First-principles data

When the reaction CH3CH2I* → CH3CHI* + H* on Mo(110) precovered with 2.3 (EtCp) per nm² (1.75 nm² cell) is calculated with r²SCAN+rVV10//rev-vdW-DF2 (remark: the same calculation in rev-vdW-DF2 missed its lab check on clean surfaces' barriers; any barrier to entering the layer is left out; a reactant or product has no intact minimum; further bonds break past the saddle), the TS energy vs. gas-phase reactant is 0.13 eV.

We ran PBE0-D3(BJ)//ωB97X-D3(BJ) on the reactant complex of the gas-phase abstraction Al(CH3CH(CH3)O)(CH3)2 + CF3 → Al(CH3C(CH3)O)(CH3)2 + CHF3 (doublet) (remark: not checked against measurements) and found that its H_rel (298 K, separated reactants as zero) is -12.2 kJ/mol.

When interstitial H at the Lomer edge dislocation in C (Fd-3m) (Burgers vector 1/2⟨110⟩, line along ⟨110⟩, glide plane (001), core structure: 5/7 ring, one defect per 10.1 Å of line) is calculated with r2SCAN meta-GGA (remark: the crystal between the cell's cores is strongly sheared), the dNN(H), bulk, q = 0 is 1.13 angstrom, the q_Löwdin(H), bulk, defect charge 0 is 0.22 e, the Hirshfeld magnetic moment of H in the bulk in charge state 0 is 0.04 μB and the relaxation volume in the bulk, charge state 0 is 5.0 Å3.

When CH3OH(ads) → CH2OH(ads) + H(ads) on Ir(111) at an O precoverage of 9.7 nm⁻² (A = 1.03 nm²) is calculated with RPBE//rev-vdW-DF2 (remark: the layer rearranges into a higher form than its reference, and a lower one may exist; the barrier may be too high, as the path starts above the reactants' lowest state; the search may have missed a lower arrangement of the layer), the reverse activation energy relative to the separately adsorbed products is 0.58 eV.

We ran HSE06-D3(BJ)//r²SCAN+rVV10 on the reaction H* + H* → H2(g) (recombinative desorption) at two bonded surface atoms (Ga-H and N-H) on otherwise clean GaN(10-10) with one Si atom in the nearest like top site that isn't bonded to the site (surface supercell of 1.32 nm²) (remark: not checked against measurements) and found that its reaction energy to the separated products is 2.02 eV, its E_rxn, adsorbed final state, no desorption is 1.82 eV and its energy cost of desorbing the gaseous product from the surface is 0.20 eV.

When the encounter complex in the gas-phase protolytic reaction of NbI5 with H2O2 yielding Nb(OOH)I4 and HI (multiplicity: singlet) is calculated with r²SCAN-D4//ωB97X-D3(BJ) (remark: not checked against measurements), the H_rel (298 K, separated reactants as zero) is -54.3 kJ/mol.

When the gas-phase reaction Ru(chd)(CO)2 + cyclo[NHSiH2NHSiH2] → RuH(cyclo[NSiH2NHSiH2])(chd)(CO)2 (second reactant: a molecular model of a silazane ring of two Si; surface modeled: silicon nitride; chd: 1,3-cyclohexadiene) is calculated with ωB97X-D3(BJ) (remark: the pair has a much lower bound form, so the molecule may stay on the site instead; a structure keeps a stray imaginary mode), the ΔZPE of reaction is -2.0 kJ/mol.

We ran RPBE//r²SCAN+rVV10 on the reaction O-Sn(NMe2)3* + O3 → O-Sn(NMe2)2(NMeCH2-OOOH)* (oxidant's insertion; following O-H* + Sn(NMe2)4 → O-Sn(NMe2)3* + HNMe2; the grafted Sn is bonded to one O and one OH of the surface) on hydroxylated rutile SnO2(110), with 4.7 terminal OH and 4.7 bridging OH per nm² (1.29 nm² cell) (remark: not checked against measurements; one determinant describes ozone poorly; sensitive to the slab's thickness; the starting surface has a lower form) and found that its Ea (relative to an intermediate) is 0.52 eV, its TS energy vs. separated reactants is -0.09 eV and its ΔE‡_rev, largest rise from a minimum to a saddle is 1.88 eV.

We ran PBE0-D3(BJ) on r²SCAN+rVV10 geometries on the reaction Ge-Ge + HCl → Ge-Cl + H-Ge of one molecule with one Ge-Ge bond in non-crystalline GeSe (lowest of all such bonds tested) (remark: barely checked against measurements; a learned potential made the glass; probably about 0.2 eV too low, to judge by coupled cluster on molecules; the molecule may have easier ways to react; the attacked bond doesn't fully break) and found that its relative TS energy ΔETS (w.r.t. the gas-phase reactant and guest-free glass) is 0.74 eV.

We ran harmonic transition-state theory on RPBE//rev-vdW-DF2 on SiH3CH3* → SiH2CH3* + H* on the Si-terminated Mo3Si(110) surface with 3.0 CO/nm² preadsorbed (A = 1.35 nm²) and found that its log10 of the rate constant of the forward reaction in s⁻¹ at 200 °C is 10.3, its log10 of the rate constant of the forward reaction in s⁻¹ at 300 °C is 10.6, its log10 of the rate constant of the forward reaction in s⁻¹ at 400 °C is 10.9, its log10 of the reverse rate constant in s⁻¹ at 300 °C, per site at unit coverages is 10.1 and its decadic logarithm of the reactive sticking coefficient at 300 °C in the absence of blocking by the layer is -0.5.

We ran transition-state theory on r²SCAN+rVV10 on a single Co adatom at a densely packed step edge of Pt(100) (remark: this method missed its lab check on barriers) and found that its k_terrace per path for hopping (T = 25 °C) is 2.5e-05 s⁻¹, its k_terrace per path for hopping (T = 100 °C) is 0.075 s⁻¹, its k_terrace per path for hopping (T = 250 °C) is 680 s⁻¹ and its k_terrace per path for hopping (T = 400 °C) is 110000 s⁻¹.

We ran HSE06 hybrid DFT on C replacing O near the interface of an amorphous HfO2 layer on amorphous InGaZn4O7 (in the amorphous InGaZn4O7, 3.7 Å away from interface 1) (remark: one site in one model; the glass itself may hold the carrier; a nearby site is lower; a lower state of another sort isn't counted; includes a wider rearrangement of the stack; an unsure charge correction; this method missed its lab check) and found that its Fermi level above the amorphous InGaZn4O7 VBM at which charge states +6 and +4 have equal formation energy is 0.17 eV.

When the reaction Ni(CH3N(CH3)CH2C(CH3)O)(dmap)* → Ni(dmap)* + CH3N(CH3)CH2C(CH3)O* on Ni(111) (dmap: 1-dimethylamino-2-propoxide) is calculated with r²SCAN+rVV10//rev-vdW-DF2 (remark: the same calculation in rev-vdW-DF2 missed its lab check; no saddle was found on the path), the peak energy of the proposed reaction pathway with respect to the adsorbed reactant is 0.53 eV.

When an O atom (neighbours Ga at 1.80 Å (which has 4 O), Zn at 1.89 Å (4 O), In at 2.19 Å (6 O); 3.69 Å from the defect) at interstitial H (charge -1; as H on metal; nearest metals Zn at 1.7 Å, In at 1.8 Å, Ga at 2.8 Å, Ga at 2.9 Å and Ga at 3.4 Å) in a-InGaZnO (In:Ga:Zn = 1:4:1) is calculated with HSE06 on r²SCAN geometries (remark: such values missed their lab check; a learned potential made the glass; usually not the lowest form at this charge), the oxygen-17 quadrupolar coupling C_Q is 6.01 MHz and the ηQ is 0.61.

When the gas-phase oxidative addition IrCl(CO)2 + SiH4 → IrH(SiH3)Cl(CO)2 is calculated with ωB97M-V//ωB97X-D3(BJ) (remark: this method missed its lab check on transition metals' reaction enthalpies), the ΔG_rxn (400 °C, 1 bar) is -26.2 kJ/mol.

When Ga on Si's site near the interface of SiO2 on the polar faces of Al0.25Ga0.75N (1.8 Å into the amorphous SiO2 from interface 1, the metal face, (0001), of Al0.25Ga0.75N against SiO2, at a site bonded to 4 O) is calculated with HSE06 hybrid DFT (remark: one site in one model; involves a charge at which the stack's own anions bond to each other; this method missed its lab check), the effective correlation energy U_eff at charge state 0 is 0.25 eV.

We ran r²SCAN-D4//ωB97X-D3(BJ) on the gas-phase dissociative ionization e⁻ + NbCl4(NEtMe) → NbCl4 + NEtMe⁺ (rearranged) + 2 e⁻ (remark: not checked against measurements) and found that its Eth (thermochemical, 0 K) is 7.83 eV.

We ran r²SCAN+rVV10 on the band of the antisymmetric Hf-Cl stretch of Cl bonded to Hf (one mode per cell) at the reacting site after the step Y-O-H* + HfCl4 → Y-O-HfCl3* + HCl (earlier: YCp3 binds at O-H and loses Cp as CpH, then H2O replaces the grafted group's Cp with OH, releasing CpH (twice)) on α-cristobalite SiO2(101) with 4.9 single silanols per nm² (1.6 nm² cell) (remark: such values missed their lab check in r2SCAN+rVV10; one OH had gained or lost an atom beforehand, which the equation doesn't show; the product may have lower forms; less sure, as it couples to atoms that were held) and found that its vibrational frequency in the harmonic approximation is 359 1/cm and its harmonic wavenumber ν̃ of the deuterated analogue (D instead of H) is 358 1/cm.

We ran HSE06 on r²SCAN geometries on a Ga atom (bonded to 5 O; 3.75 Å from the defect) at an O vacancy (charge +2; the missing O was bonded to 1 In and 2 Ga; nearest metals In at 2.0 Å, Ga at 2.3 Å, Ga at 2.5 Å, Ga at 3.5 Å and Ga at 3.7 Å) in amorphous In-Ga-Zn oxide (In:Ga:Zn = 2:3:1) (remark: such values missed their lab check; a learned potential made the glass; includes a lasting rearrangement of the glass) and found that its ⁷¹Ga QCC (C_Q) is 30.1 MHz.

We ran DD-RSH-CAM on an Ag atom occupying an Al lattice site (AgAl) in Al4 As1 Sb3 (P-43m) (chemically ordered alloy) and found that its ZPL energy for electron capture by the -1 charge state is 0.53 eV, its lattice relaxation energy for electron capture by the -1 charge state is 0.14 eV, its ⟨ħω⟩ (e⁻ capture, initial q = -1) is 28 meV, its lower bound on the HR factor for electron capture at charge -1 is 5.2, its classical CC-diagram barrier to nonradiative electron trapping by a defect of charge -1 is 0.26 eV and its vertical emission energy for radiative electron capture by the -1 state is 0.38 eV.

When a Pb atom occupying a Zn lattice site (PbZn) in zincblende ZnS (total spin moment of 0 μB in the +2 charge state and 1 μB in the +1 charge state) is calculated with DD-r²SCAN (remark: such barriers missed their lab check, and real ones can be far lower), the classical hole capture barrier at charge +1 from the configuration coordinate diagram is 0.05 eV and the nonradiative hole capture barrier in the Marcus approximation, charge state +1 before capture is 0.03 eV.

When amorphous Ru30Ta45C25 (melt-quenched) is calculated with DFT (PBEsol) (remark: a learned potential made the glass), the DOS at the Fermi level is 0.56 states/(eV atom).

When interstitial W at the perfect screw dislocation in Si (Fd-3m) (Burgers vector 1/2⟨110⟩, line along ⟨110⟩, core structure: glide set, reconstructed with a double period, one defect per 15.4 Å of line) is calculated with r2SCAN meta-GGA (remark: this method missed its lab check), the defect–dislocation binding energy at EF = EV + 0.21 eV, positive for attraction is 0.92 eV and the defect–dislocation binding energy at EF = EV + 0.57 eV, positive for attraction is 0.92 eV.

We ran LAK on r²SCAN geometries on an O atom (bonded to 5 In; 2.71 Å from the defect) at interstitial H (charge -1; as H on metal; nearest metals Ga at 1.6 Å, In at 2.0 Å, In at 3.1 Å, In at 3.3 Å and In at 3.4 Å) in a-InGaZnO (In:Ga:Zn = 4:1:1) (remark: such values missed their lab check; a learned potential made the glass; usually not the lowest form at this charge; includes a lasting rearrangement of the glass) and found that its oxygen-17 quadrupolar coupling C_Q is 1.48 MHz.